Calculated properties

crystal; case; functional; remark; result
NH4⁺-assisted Si–Ge cleavage by aqueous HF2⁻ in the Si(GeH3)3-GeH3 model of SiGe; 3 more waters included explicitly, 1 mol dm⁻³ etchant with its components already associated, proceeds directly with no adduct; ωB97M-V/SMD//B3LYP-D4; this method missed its lab check; "Gibbs free energy of the reactant complex relative to the separated reactants at 25 °C 26.7 kJ mol⁻¹; G_rel(TS1) for Si-F formation, Si-Ge scission and H transfer (T = 25 °C, separated reactants = 0) 108.9 kJ mol⁻¹; free energy at 25 °C of the bond-cleaved intermediate with a new group on the centre, relative to the isolated reactants 101.2 kJ mol⁻¹; ΔG of TS2 vs. separated reactants (H transfer, 25 °C) 108.5 kJ mol⁻¹; ΔG of the product complex vs. separated reactants (25 °C) -4.4 kJ mol⁻¹"
aqueous oxidation of the Si-Sb bond of SiH2(OH)-SbH2 (a cluster model of antimony-doped silicon) by H2O2 with F⁻; multi-step oxidation pathway, 3 extra explicit waters, 1 mol L⁻¹ pre-associated etchant; LC-ωPBE-D3(BJ)/SMD//B3LYP-D4; "this method missed its lab check; a structure keeps a stray imaginary mode"; Gibbs free energy of the reactant complex relative to the separated reactants at 25 °C 6.8 kJ mol⁻¹